DFT results

PBE+SOC gives a sheet of Sb2Se3 an electron affinity of 5.05 eV.